Calculations on the reaction AsH3(g) → AsH2* + H* (dissociative adsorption) at the two atoms of one dimer (bare Si and bare Si) on clean Si(001)-2×1, calculated in a cell of four dimers (1.18 nm² surface cell) with RPBE//r²SCAN+rVV10 (remark: not checked against measurements) yield a binding energy before reaction (negative if bound) of -0.42 eV and an energy of the product relative to the separated reactants of -1.88 eV. Calculations on the ligand transfer F* + SiCl(CH3)3 → Cl* + SiF(CH3)3, which hands Cl to a top Si atom (originally bonded to 3 O and 1 F) on crystalline SiO$_{2}$ in the α-cristobalite form, (101) face, with 4.9 F atoms/nm² (1.63 nm² surface cell) with ωB97M-V//r²SCAN+rVV10 with a CCSD(T) cluster correction (remark: not checked against measurements) yield an initial-state adsorption energy E$_{ads}$ (negative values indicate binding) of -0.45 eV, a ΔE$_{rxn}$ (separated reactants → separated products) of 0.16 eV, a reaction energy to the adsorbed products, referenced to the separated reactants, excluding desorption of -0.18 eV and a desorption energy (E$_{des}$) of the gas-phase product of 0.34 eV.